Nb₂Co₂GaAs (space group I4̄2d, no. 122), on the lattice of Nb2Co2GaSb; DFT-r2SCAN (remark: doubtful); electron band mass 1.46 m_e
C₆H₄F₄Br₂N₂ (space group P1̄, no. 2); rVV10; lowest q = 0 optical phonon frequency ν_opt (minus sign if imaginary) 36.96 1/cm
Pb3HgS4 (space group P4/mmm); MS-B86bl; average DOS within approximately ±0.2 eV of the Fermi level 0.070 states/eV per atom
Ni2AuAl5 (space group P2); EAM (force field); lowest q = 0 optical phonon frequency ν_opt (minus sign if imaginary) 81.17 1/cm
Eu₃Nd₄Hg₃ (space group P6₃mc, no. 186); PBE+U; formation energy from the elements -0.29 eV atom⁻¹
stannite Cu₂HgSiTe₄, -2% uniaxial strain along [100]; DFT-PBEsol; atomic volume 27.2 A^3/atom
ordered Cd₀.₆Mg₀.₄Te (space group R3m, no. 160); DFT-r2SCAN; atomic volume 34.6 A^3/atom
AuAgPd₂In₂ (space group P3m1, no. 156), +2% biaxial strain in the (0001) plane; AM05; calculated energy band gap 0.00 eV
KSnTa₂O₆ (space group Fm3̄m, no. 225); MACE-MPA-0 (machine-learned potential); Voigt–Reuss–Hill shear modulus 79.80 GPa; isotropic Young's modulus in the Voigt–Reuss–Hill (VRH) scheme 207.4 GPa; C11 325.7 GPa; C12 95.80 GPa; C44 62.27 GPa; ν (Hill average) 0.299
FePdNi (space group Imm2); EAM (force field); lowest q = 0 optical phonon frequency ν_opt (minus sign if imaginary) 131.7 1/cm
SmTi₂AlN (space group P4/mmm, no. 123), at 3 GPa; DFT-PBEsol; cell length a 4.147 Å; unit-cell parameter c 4.653 Å; theoretical density 5.957 g/cm3; nearest-neighbor distance averaged over all atoms 2.296 Å; minimum first-shell distance around Sm 2.327 Å; largest Sm–ligand distance in the first coordination shell 2.327 Å
Hg2PbSiP4 (space group I-4); PBE0; calculated energy band gap 1.15 eV
wurtzite BeO (space group P6₃mc, no. 186), -3.6% uniaxial strain along [1-100]; DFT-r2SCAN; electron band mass 0.60 m_e
MgCo2Cd (space group P4/mmm); DFT-PBEsol (remark: not the ground state); net magnetization 0.59 μB per atom
WNbPt₂ (space group Cmmm, no. 65); DFT-PBEsol; lowest q = 0 optical phonon frequency ν_opt (minus sign if imaginary) 80.57 1/cm
NaAgZnSnS₄ (space group I4̄, no. 82), +3% biaxial strain in the (100) plane, other dimensions held; DFT-r2SCAN; calculated energy band gap 1.21 eV
SnTiO₃ (space group Amm2, no. 38); MS2; atomic volume 12.4 A^3/atom
Sc₄BP₂ (space group I4/mmm, no. 139); DFT-r2SCAN; atomic volume 18.8 A^3/atom
TiWRu3Co2Ni (space group I212121); DFT-r2SCAN; atomic volume 12.8 A^3/atom
Co₇RhNi₂ (space group P3m1, no. 156); DFT-r2SCAN; formation energy from the elements 0.02 eV atom⁻¹
CrFeNi₆ (space group P4/mmm, no. 123); PET-OMat-S (machine-learned potential) (remark: without LO-TO splitting); highest optical phonon frequency at Γ 276 1/cm
CIN (space group R3m); r2SCAN+D3(BJ)-ATM+SOC; atomic volume 25.9 A^3/atom
Ba₂TiGeO₆ (space group P4/mmm, no. 123); evGW0@PBEsol; calculated direct band gap 4.696 eV; median optical excitation energy 10.71 eV
ReMo3SSe7 (space group Pm); GFN1-xTB (tight binding) (remark: doubtful: it relaxed to a cell whose proportions differ from the given one's by over 8%); atomic volume 19.5 A^3/atom
NbSi (space group Cmmm, no. 65); DFT-r2SCAN; cell length a 3.559 Å; b 4.681 Å; unit-cell parameter c 3.764 Å; theoretical density 6.407 g/cm3; nearest-neighbor distance averaged over all atoms 2.590 Å
CuMo₈ (space group I4/mmm, no. 139), +1.5% uniaxial strain along [110]; DFT-HSE06; average DOS within approximately ±0.2 eV of the Fermi level 0.558 states/eV per atom; elastic strain energy 1.788 meV per atom; σ_uniaxial (tensile > 0) 2.750 GPa
Fe₂PdAl₂B₂ (space group Cmmm, no. 65); DFT-HSE06; average DOS within approximately ±0.2 eV of the Fermi level 0.217 states/eV per atom; spin polarization P close to the Fermi level -13.65 %; max. atomic spin moment ms 2.011 Bohr magnetons
ordered Cs₀.₄Na₀.₂Li₀.₄Br (space group P1, no. 1), +1.5% uniaxial strain along [100]; DFT-PBEsol (remark: doubtful: the cell's symmetry or starting geometry may have kept it from a lower structure); b 8.052 Å; unit-cell parameter c 10.03 Å; theoretical density 3.566 g/cm3; nearest-neighbor distance averaged over all atoms 2.822 Å; minimum first-shell distance around Cs 3.488 Å; largest Cs–ligand distance in the first coordination shell 3.730 Å
K₂CeAg₂S₄ (space group C2/m, no. 12); mBEEF; calculated energy band gap 0.46 eV
La₂Ga₂In₂O (space group I4/mmm, no. 139); SevenNet-l3i5 (machine-learned potential) (remark: without LO-TO splitting); highest optical phonon frequency at Γ 444 1/cm
V₂Mn (space group P3̄m1, no. 164); r2SCAN-L; average DOS within approximately ±0.2 eV of the Fermi level 0.726 states/eV per atom
UCoAl (space group P-62m); DFT-r2SCAN; net magnetization 0.53 μB per atom